Simulation summary

| crystal | space group | case | theory | remark | result |
|---|---|---|---|---|---|
| KBa | Pm-3m, cubic | - | optB88-vdW | - | density of states within about 0.4 eV of the Fermi level 1.132 states/eV per atom; Drude plasma energy (mean over directions) 3.215 eV; resistivity times mean free path, ρλ (mean over directions) 24.30 10⁻¹⁶ Ω m² |
| TiN | I4/mmm | under +3.6% of biaxial strain in the (001) plane | PBEsol | - | density of states within about 0.4 eV of the Fermi level 0.459 states/eV per atom |
| TaSiCSn | Pmm2, orthorhombic | Al replacing Ta (AlTa), 25% Al | PBEsol | - | density of states within about 0.4 eV of the Fermi level 0.409 states/eV per atom |
| PtNi3Si4 | Pm, monoclinic | - | PBE | - | density of states within about 0.4 eV of the Fermi level 0.283 states/eV per atom |
| RuV2WO10 | Pmn21 | - | r2SCAN | - | density of states within about 0.4 eV of the Fermi level 0.225 states/eV per atom |
| TaFe2 | Fd-3m, cubic | - | PBEsol | - | density of states within about 0.4 eV of the Fermi level 1.235 states/eV per atom; spin polarisation near the Fermi level -12.53 %; largest spin moment on one atom 1.344 μB |
| Li4Rh2HgSi | R3m | Ge substituting for Si, 1 in 4 | PBE | - | density of states within about 0.4 eV of the Fermi level 0.382 states/eV per atom |
| L10 MnGa | P4/mmm | neutral Ga-on-Mn antisite, 32-atom cell | vdW-DF-C09 | - | density of states within about 0.4 eV of the Fermi level 0.539 states/eV per atom; spin polarisation near the Fermi level -29.13 %; net spin moment of the cell 34.95 μB; largest spin moment on one atom 2.603 μB |
| RuNiSi4 | P4/mmm | - | revPBE | - | density of states within about 0.4 eV of the Fermi level 0.353 states/eV per atom |
| LiLaCdP2 | Pmmm, orthorhombic | Ga replacing Cd (GaCd), 25% Ga | r2SCAN | - | density of states within about 0.4 eV of the Fermi level 0.256 states/eV per atom |
| SbNbS4 | P-6m2, hexagonal | W replacing Nb (WNb), 1 in 4 | vdW-DF-cx | doubtful | density of states within about 0.4 eV of the Fermi level 0.494 states/eV per atom |
| Pd6TeSe5 | R32 | - | r2SCAN | - | density of states within about 0.4 eV of the Fermi level 0.518 states/eV per atom |
| V3Co2NiSi3 | P3m1, trigonal | Zn replacing Ni (Zn_Ni), 1 in 4 | r2SCAN | - | density of states within about 0.4 eV of the Fermi level 0.377 states/eV per atom; spin polarisation near the Fermi level 43.75 %; net spin moment of the cell 6.038 μB; largest spin moment on one atom 1.326 μB |
| WGeSi | I4mm | - | PBEsol | - | density of states within about 0.4 eV of the Fermi level 0.209 states/eV per atom |
| Si3C | R3m, rhombohedral | Mg replacing Si (MgSi) (next to 3 C), 1 in 21 | SCAN | - | density of states within about 0.4 eV of the Fermi level 0.134 states/eV per atom |
| Hf2MoSiC4 | P3m1, trigonal | Sb replacing Hf (SbHf) (site 1 of 2), 1 in 8 | LDA | doubtful | density of states within about 0.4 eV of the Fermi level 0.437 states/eV per atom |